r2SCAN+U predicts that the (101) Sr5Cu2O8 surface in I4/mmm, tetragonal has a surface energy σ of 0.9 J m⁻².

DFT-r2SCAN gives the (111) ZnGaGeN3 surface in C2221, orthorhombic (remark: may be polar) a surface energy σ of 2.3 J m⁻².

r2SCAN+rVV10 predicts that the (0001) Ir2Si3Te3 surface in R-3, rhombohedral has a surface energy σ of 1.1 J m⁻².

DFT-r2SCAN gives the (110) surface of MnCuAs in Pnma a surface energy σ of 0.9 J m⁻².

r2SCAN+rVV10 predicts that the (310) Mg3PbO surface in Pm-3m, cubic has a surface energy σ of 1.0 J m⁻².

DFT-r2SCAN predicts that the (10-11) YMg3As3 surface in R-3, rhombohedral has a surface energy σ of 0.8 J m⁻².

DFT-PBEsol gives the (105) surface of CaRh2Si2 in I4/mmm a surface energy σ of 1.6 J m⁻².

DFT-r2SCAN predicts that the (0001) Ni2Cr2Ge2O9 surface in P-3c1, trigonal (remark: may be polar) has a surface energy σ of 1.4 J m⁻².

DFT-r2SCAN predicts that the (11-1) surface of YBiO4 in P2/c has a surface energy σ of 0.9 J m⁻².

r2SCAN+rVV10 predicts that the (21-31) CsIO3 surface in R3m, rhombohedral has a surface energy σ of 0.4 J m⁻².

r2SCAN+rVV10 predicts that the (011) CdInGaSnP4 surface in P222, orthorhombic has a surface energy σ of 1.0 J m⁻².

r2SCAN+rVV10 predicts that the (210) surface of (SF3)(BF4) in P-4 has a surface energy σ of 0.1 J m⁻².

DFT-r2SCAN gives the (-112) Bi8Zr3Ti5O28 surface in P1, triclinic a surface energy σ of 0.9 J m⁻².

r2SCAN+rVV10 gives the (2-1-13) surface of TlNbI3Br3 in R3 a surface energy σ of 0.2 J m⁻².

DFT-r2SCAN gives the (111) FeCo2Ni3Pt3 surface in C2, monoclinic a surface energy σ of 2.2 J m⁻².

DFT-r2SCAN predicts that the (310) Fe7Sn surface in Im-3m, cubic has a surface energy σ of 1.9 J m⁻².